Calculated properties

When CaZnSSe (P3m1) is calculated with PET-MAD-S 1.6+D3(BJ) (machine-learned potential) (remark: without LO-TO splitting), the top optical phonon is 353 cm-1.
We ran PBE+D3(BJ) on α-caesium lead iodide (Pm-3m) (under 4 GPa) (remark: without LO-TO splitting) and found that its top optical phonon is 131 cm-1.
When Mg3SeTe2 (P3m1) is calculated with DFT-LDA (remark: without LO-TO splitting), the top optical phonon is 313 cm-1.
We ran PET-MAD-S 1.6 (machine-learned potential) on InSr2VO6 (P4/mmm) (remark: without LO-TO splitting) and found that its top optical phonon is 807 cm-1.
When TaWMoNi (F-43m) is calculated with MACE-MPA-0 (machine-learned potential) (remark: without LO-TO splitting), the top optical phonon is 187 cm-1.
When IrCo3Si4 (R3) is calculated with MACE-MPA-0 (machine-learned potential) (remark: without LO-TO splitting), the top optical phonon is 415 cm-1.
We ran MACE-MPA-0 (machine-learned potential) on ordered NaMnP0.5As0.5 (P4mm) (remark: doubtful: it relaxed to a cell whose proportions differ from the given one's by over 8%; without LO-TO splitting) and found that its top optical phonon is 308 cm-1.
We ran PET-MAD-S 1.6 (machine-learned potential) on ScBSe3 (I-4m2) (remark: without LO-TO splitting) and found that its top optical phonon is 590 cm-1.
When rocksalt lanthanum monotelluride (Fm-3m) is calculated with GGA-PBE (remark: without LO-TO splitting), the top optical phonon is 146 cm-1.
We ran PET-MAD-S 1.6 (machine-learned potential) on InSi2VO8 (I-4m2) (remark: without LO-TO splitting) and found that its top optical phonon is 1074 cm-1.
When AlB3N3P (Pmm2) is calculated with PBE+D3(BJ) (remark: without LO-TO splitting), the top optical phonon is 1267 cm-1.
We ran rVV10 on CdNiCl4 (C2/m) (uniaxially strained by +2.4% along [010], zero transverse strain) (remark: without LO-TO splitting) and found that its top optical phonon is 236 cm-1.